We ran ωB97X-D3(BJ) on the transition structure for RuHF(CO)4 formation from Ru(CO)4 and HF by gas-phase oxidative addition (singlet reaction channel) and found that its breaking F–H bond length is 1.28 Å, its Mayer bond order for the F-H bond being cleaved is 0.34, its d(Ru–F) of the forming bond is 2.16 Å, its Ru–F Mayer bond order (forming bond) is 0.34, its d(Ru–H) of the forming bond is 1.70 Å and its Ru–H Mayer bond order (forming bond) is 0.53.

When an added O atom (bonded to 1 Ga at 1.82 Å and 1 In at 2.03 Å with an angle of 132°; 1.6 Å into the In0.5Ga0.5As from the interface) at an As dangling bond (backed by one As, one Ga and one In) with O in place of the As (charge -2; 1.6 Å into the In0.5Ga0.5As from the interface) in a stack of As-terminated In0.5Ga0.5As(001) capped with Al2O3 is calculated with PBEsol ΔSCF on HSE06 geometries (remark: atoms' shifts narrowly missed their lab check; one small model of the interface; the alloy is an ordered stand-in; includes a wider rearrangement of the stack; includes this model's interface dipole), the O 1s core-level shift with respect to the mean binding energy in the interior of a-Al2O3 without the defect is -3.71 eV, the oxygen 1s chemical shift excluding final-state screening, referred to the average photoemission line inside the amorphous Al2O3 film without the defect is -1.91 eV and the screening contribution to the O 1s binding-energy shift with respect to the average inside the a-Al2O3 without the defect is -1.80 eV.